We ran G0W0 from r2SCAN, with spin-orbit coupling where it matters, at 300 K on Ga1 Sb1 Te1 (#62) and found that its G0W0 electron density-of-states effective mass is 0.49 m_0.
We ran G0W0 from r2SCAN, with spin-orbit coupling where it matters, at 300 K on Nb2 O11 Sr6 (#1) and found that its G0W0 electron density-of-states effective mass is 1.02 m_0.